DFT results

r2SCAN+rVV10 gives LaPO₄(010) (monazite type) with a W(110) overlayer a spacing of 2.18 Å.

r2SCAN+rVV10 predicts that TiO2-terminated BaTiO₃(001) (cubic perovskite type) with an Au(001) overlayer has a spacing of 2.44 Å.

r2SCAN+rVV10 predicts that Sc₂Si₂O₇(110) (thortveitite type) with a Zn(0001) overlayer has a spacing of 2.43 Å.

r2SCAN+rVV10 gives PbF₂(111) (fluorite type) with a Ta(110) overlayer (remark: the interface didn't stay intact) a spacing of 1.31 Å.

r2SCAN+rVV10 gives LiCl(001) (rock salt type) with a TiAl(101) overlayer a spacing of 2.41 Å.

r2SCAN+rVV10 predicts that PtSi(210) (MnP type) with an Al(111) overlayer has a spacing of 1.86 Å.

r2SCAN+rVV10 gives MgWO₄(010) (wolframite type) with a Rh(001) overlayer a spacing of 2.09 Å.

r2SCAN+rVV10 gives SnO₂(100) (rutile type) with an In(101) overlayer a spacing of 2.33 Å.

r2SCAN+rVV10 predicts that YOF(0001) (rhombohedral oxyfluoride type) with a Mg(0001) overlayer has a spacing of 2.17 Å.

r2SCAN+rVV10 predicts that ZrO₂(101) (tetragonal zirconia structure) with a Sb(0001) overlayer has a spacing of 2.83 Å.

r2SCAN+rVV10 predicts that TiO₂(100) (rutile structure) with a Cu₃Au(111) overlayer has a spacing of 1.99 Å.

r2SCAN+rVV10 predicts that YOF(0001) (rhombohedral oxyfluoride type) with a Cr(110) overlayer has a spacing of 1.84 Å.

r2SCAN+rVV10 gives ZrSiO₄(101) (zircon type) with a Pt(111) overlayer a spacing of 2.34 Å.

r2SCAN+rVV10 gives Ta₃N₅(110) (pseudobrookite type) with a CuZn(110) overlayer a spacing of 1.79 Å.

r2SCAN+rVV10 predicts that YVO₄(100) (zircon type) with an Au(001) overlayer has a spacing of 2.14 Å.

r2SCAN+rVV10 gives LiNbO₃(112̄0) (lithium niobate type) with a Pt₃Sn(111) overlayer a spacing of 2.06 Å.

r2SCAN+rVV10 predicts that Pd₂Si(101̄1) (Fe2P type) with an Al(111) overlayer has a spacing of 1.63 Å.

r2SCAN+rVV10 predicts that Rh(111) on BeAl2O4(100) (olivine structure) has a spacing of 2.00 Å.

r2SCAN+rVV10 predicts that Mo-terminated Mo₃Si(001) (A15 type) with a Ru(0001) overlayer has a spacing of 1.70 Å.

r2SCAN+rVV10 gives V₂C(110) (ζ-Fe2N type) with an Ir(001) overlayer a spacing of 1.71 Å.

r2SCAN+rVV10 gives Sr-terminated SrSnO₃(010) (orthorhombic perovskite type) with a Rh(111) overlayer a spacing of 2.35 Å.

r2SCAN+rVV10 predicts that C(0001) (graphite structure) with a Cu(001) overlayer has a spacing of 3.36 Å.

r2SCAN+rVV10 predicts that YF₃(001) (β-YF3 type) with a Zr(0001) overlayer has a spacing of 1.83 Å.

r2SCAN+rVV10 gives TiN(110) (rock salt type) with a Ti(0001) overlayer a spacing of 1.85 Å.